Compound & Symmetry & Functional & Result \\
\hline
HfRh$_6$Ge$_4$ & P$\bar{6}$m2 & r2SCAN & DOS at E$_F$ with SOC 0.37 per eV per atom \\
Sc$_4$B$_3$C$_4$ & Cmmm & r2SCAN & ΔE$_f$ -0.68 eV/atom \\
Cs$_2$LiSbBr$_6$ & Fm$\bar{3}$m & r2SCAN+rVV10 & electric field gradient V$_{zz}$ at Cs 0.00 ×10²¹ V/m²; electric field gradient V$_{zz}$ at Li 0.00 ×10²¹ V/m²; electric field gradient V$_{zz}$ at Sb 0.00 ×10²¹ V/m²; electric field gradient V$_{zz}$ at Br 25.5 ×10²¹ V/m²; asymmetry parameter of the electric field gradient at Br 0.00; unsigned quadrupole coupling constant (QCC) of Br 190 MHz \\
TlBa$_2$ReO$_6$ & R$\bar{3}$ & r2SCAN & d$_{NN}$(Re–O) 1.88 Å; d$_{NN}$(Ba–O) 2.64 Å; d$_{NN}$(Tl–O) 2.69 Å \\
C$_{14}$H$_{13}$Cl$_2$NO$_3$ & P$\bar{1}$ & r2SCAN & non-SOC r2SCAN band gap 2.42 eV \\
Ba$_2$Pd$_4$Zn$_3$Ga & P$\bar{4}$m2 & r2SCAN & ρ × λ (worst axis) 36.7 ×10⁻¹⁶ Ω m² \\
AgScI$_4$ & P2/m & r2SCAN+rVV10 & mean Bader charge on silver atoms 0.39 e; mean Bader charge on scandium atoms 1.81 e; mean Bader charge on iodine atoms -0.55 e \\
ZrNiGe & Pnma & r2SCAN & ρ × λ (worst axis) 145 ×10⁻¹⁶ Ω m² \\